First-principles data

According to r2SCAN+rVV10, tricarbonyl(trimethylenemethane)ruthenium adsorbed on a full inhibitor layer of benzotriazole (bound by benzotriazole → C6H4N3* + ½ H2; 4.7 per nm²), less one molecule per cell, on bare copper(111) (1.48 nm² cell) (remark: not checked against measurements) has a molecular E_ads, negative for exothermic adsorption of -0.58 eV.
According to r2SCAN+rVV10, H2 adsorbed on a full inhibitor layer of ethanol (bound by EtOH + OH* → C2H5O* + H2O; 4.1 per nm²) on non-crystalline TiO2 with 4.1 surface OH groups per square nanometer (1.46 nm² cell) (remark: this method missed its lab check on layers' densities and losses; one patch of a glass that a learned potential made) has a molecular E_ads, negative for exothermic adsorption of -0.09 eV.